| formula | symmetry | theory | G [GPa] | E [GPa] |
|---|---|---|---|---|
| NiPdRh₂O₆ | R3 | r2SCAN+U | 99 | 259 |
| Sc₄SiB₄S | P6̄m2 | DFT (r2SCAN) | 119 | 280 |